Computed values

transition-state theory on PBE0-D3(BJ) predicts that the gas-phase reaction Sb(vinyl)3 → SbH(vinyl)2 + C2H2 (remark: not checked against measurements) has a log10 k∞ (s⁻¹) at 200 °C of -19.1, a log10 k∞ (s⁻¹) at 300 °C of -13.3 and a log10 k∞ (s⁻¹) at 400 °C of -9.2. transition-state theory on CCSD(T)//PBE0-D3(BJ) gives the gas-phase reaction Ge(OMe)4 → GeH(OMe)3 + HCHO (remark: not checked against measurements) a log10 k∞ (s⁻¹) at 200 °C of -17.6, a log10 k∞ (s⁻¹) at 300 °C of -12.1 and a log10 k∞ (s⁻¹) at 400 °C of -8.2. transition-state theory on ωB97M(2)//PBE0-D3(BJ) gives the gas-phase reaction SbH2(SMe) → SbH + MeSH (remark: not checked against measurements; the products need a change of spin) a log10 k∞ (s⁻¹) at 200 °C of -4.1, a log10 k∞ (s⁻¹) at 300 °C of -1.1 and a log10 k∞ (s⁻¹) at 400 °C of 1.1. transition-state theory on PBE0-D3(BJ) gives the gas-phase reaction GaH2(OEt) → GaH + EtOH (remark: not checked against measurements) a log10 k∞ (s⁻¹) at 200 °C of -11.4, a log10 k∞ (s⁻¹) at 300 °C of -7.0 and a log10 k∞ (s⁻¹) at 400 °C of -4.0. transition-state theory on PBE0-D3(BJ) predicts that the gas-phase reaction In(OiPr)3 → InH(OiPr)2 + Me2CO (remark: not checked against measurements) has a log10 k∞ (s⁻¹) at 200 °C of 1.0, a log10 k∞ (s⁻¹) at 300 °C of 3.4 and a log10 k∞ (s⁻¹) at 400 °C of 5.1. transition-state theory on PBE0-D3(BJ) gives the gas-phase reaction PH2(iBu) → PH3 + Me2C=CH2 (remark: not checked against measurements) a log10 k∞ (s⁻¹) at 200 °C of -17.3, a log10 k∞ (s⁻¹) at 300 °C of -11.9 and a log10 k∞ (s⁻¹) at 400 °C of -8.1. transition-state theory on ωB97M(2)//PBE0-D3(BJ) predicts that the gas-phase reaction BiH2(OtBu) → BiH + tBuOH (remark: not checked against measurements; the products need a change of spin) has a log10 k∞ (s⁻¹) at 200 °C of -3.1, a log10 k∞ (s⁻¹) at 300 °C of -0.3 and a log10 k∞ (s⁻¹) at 400 °C of 1.8. transition-state theory on ωB97M-V//PBE0-D3(BJ) gives the gas-phase reaction ZnMe(NHiPr) → ZnHMe + HN=CMe2 (remark: not checked against measurements) a log10 k∞ (s⁻¹) at 200 °C of -5.4, a log10 k∞ (s⁻¹) at 300 °C of -2.2 and a log10 k∞ (s⁻¹) at 400 °C of 0.1. transition-state theory on PBE0-D3(BJ) gives the gas-phase reaction RuHF2 → RuF + HF (remark: not checked against measurements; the saddle lies below the separated products; spin-orbit coupling is treated only roughly) a log10 k∞ (s⁻¹) at 200 °C of -5.0, a log10 k∞ (s⁻¹) at 300 °C of -1.3 and a log10 k∞ (s⁻¹) at 400 °C of 1.3. transition-state theory on ωB97M(2)//PBE0-D3(BJ) predicts that the gas-phase reaction SiF3(NHEt) → SiF3(NH2) + C2H4 (remark: not checked against measurements) has a log10 k∞ (s⁻¹) at 200 °C of -21.7, a log10 k∞ (s⁻¹) at 300 °C of -15.6 and a log10 k∞ (s⁻¹) at 400 °C of -11.2. transition-state theory on ωB97M(2)//PBE0-D3(BJ) gives the gas-phase reaction BiH2(OMe) → BiH3 + HCHO (remark: not checked against measurements) a log10 k∞ (s⁻¹) at 200 °C of -11.2, a log10 k∞ (s⁻¹) at 300 °C of -6.9 and a log10 k∞ (s⁻¹) at 400 °C of -3.9. transition-state theory on ωB97M-V//PBE0-D3(BJ) predicts that the gas-phase reaction SnCl3(NHMe) → SnHCl3 + HN=CH2 (remark: not checked against measurements) has a log10 k∞ (s⁻¹) at 200 °C of -15.8, a log10 k∞ (s⁻¹) at 300 °C of -10.8 and a log10 k∞ (s⁻¹) at 400 °C of -7.2. transition-state theory on CCSD(T)//PBE0-D3(BJ) predicts that the gas-phase reaction AlMe2(NHEt) → AlHMe2 + HN=CHMe (remark: not checked against measurements; the saddle lies below the separated products) has a log10 k∞ (s⁻¹) at 200 °C of -4.3, a log10 k∞ (s⁻¹) at 300 °C of -1.3 and a log10 k∞ (s⁻¹) at 400 °C of 0.8. transition-state theory on CCSD(T)//PBE0-D3(BJ) predicts that the gas-phase reaction Ru(EtCp)Et(CO)2 → Ru(EtCp)H(CO)2 + C2H4 (remark: not checked against measurements) has a log10 k∞ (s⁻¹) at 200 °C of -8.6, a log10 k∞ (s⁻¹) at 300 °C of -4.7 and a log10 k∞ (s⁻¹) at 400 °C of -1.9. transition-state theory on ωB97M-V//PBE0-D3(BJ) gives the gas-phase reaction SiMe3(NHEt) → SiHMe3 + HN=CHMe (remark: not checked against measurements) a log10 k∞ (s⁻¹) at 200 °C of -23.9, a log10 k∞ (s⁻¹) at 300 °C of -17.5 and a log10 k∞ (s⁻¹) at 400 °C of -13.0. transition-state theory on CCSD(T)//PBE0-D3(BJ) gives the gas-phase reaction SiH3F → SiH2 + HF (remark: not checked against measurements) a log10 k∞ (s⁻¹) at 200 °C of -27.3, a log10 k∞ (s⁻¹) at 300 °C of -20.0 and a log10 k∞ (s⁻¹) at 400 °C of -14.9. transition-state theory on r2SCAN-D4//PBE0-D3(BJ) gives the gas-phase reaction Nb(OiPr)5 → Nb(OH)(OiPr)4 + propene (remark: not checked against measurements) a log10 k∞ (s⁻¹) at 200 °C of -10.3, a log10 k∞ (s⁻¹) at 300 °C of -6.2 and a log10 k∞ (s⁻¹) at 400 °C of -3.2. transition-state theory on ωB97M(2)//PBE0-D3(BJ) gives the gas-phase reaction SiH3Cl → SiHCl + H2 (remark: not checked against measurements) a log10 k∞ (s⁻¹) at 200 °C of -16.2, a log10 k∞ (s⁻¹) at 300 °C of -10.9 and a log10 k∞ (s⁻¹) at 400 °C of -7.1. transition-state theory on ωB97M-V//PBE0-D3(BJ) gives the gas-phase reaction SnH3(NEtMe) → SnH2 + HNEtMe (remark: not checked against measurements) a log10 k∞ (s⁻¹) at 200 °C of -7.8, a log10 k∞ (s⁻¹) at 300 °C of -4.1 and a log10 k∞ (s⁻¹) at 400 °C of -1.5. transition-state theory on ωB97M(2)//PBE0-D3(BJ) predicts that the gas-phase reaction InCl2(OMe) → InHCl2 + HCHO (remark: not checked against measurements) has a log10 k∞ (s⁻¹) at 200 °C of -3.1, a log10 k∞ (s⁻¹) at 300 °C of -0.3 and a log10 k∞ (s⁻¹) at 400 °C of 1.7. transition-state theory on ωB97M-V//PBE0-D3(BJ) predicts that the gas-phase reaction V(NEtMe)4 → VH(NEtMe)3 + MeN=CHMe (remark: not checked against measurements) has a log10 k∞ (s⁻¹) at 200 °C of -9.2, a log10 k∞ (s⁻¹) at 300 °C of -5.3 and a log10 k∞ (s⁻¹) at 400 °C of -2.6. transition-state theory on r2SCAN-D4//PBE0-D3(BJ) predicts that the gas-phase reaction SnH3(nPr) → SnH4 + propene (remark: not checked against measurements) has a log10 k∞ (s⁻¹) at 200 °C of -20.9, a log10 k∞ (s⁻¹) at 300 °C of -14.9 and a log10 k∞ (s⁻¹) at 400 °C of -10.6. transition-state theory on ωB97M(2)//PBE0-D3(BJ) gives the gas-phase reaction TeHCl → Te + HCl (remark: not checked against measurements; the products need a change of spin) a log10 k∞ (s⁻¹) at 200 °C of -5.4, a log10 k∞ (s⁻¹) at 300 °C of -2.1 and a log10 k∞ (s⁻¹) at 400 °C of 0.2. transition-state theory on CCSD(T)//PBE0-D3(BJ) gives the gas-phase reaction BiH2(NiPr2) → BiH2(NHiPr) + propene (remark: not checked against measurements) a log10 k∞ (s⁻¹) at 200 °C of -14.0, a log10 k∞ (s⁻¹) at 300 °C of -9.1 and a log10 k∞ (s⁻¹) at 400 °C of -5.7.